Calculated properties

Formula  Symmetry  Case  Method  Result  measured
magnesium selenide  R-3m  -  HSE06+D3  calculated minimum vertical band gap 3.499 eV; hole conductivity effective mass (directional harmonic mean) 0.890 m_e  MgSe (zincblende, F-43m): band gap = 4.0 eV
H4ZnO2F2  C2/m  -  BEEF-vdW  calculated minimum vertical band gap 4.636 eV  -
Mg3S2Se  P63mc  pressurized to 2 GPa  HSE06  calculated minimum vertical band gap 4.095 eV; median energy of optical transitions 7.890 eV  -
C4H4N6Te5  P21/c  -  rVV10  calculated minimum vertical band gap 0.431 eV  -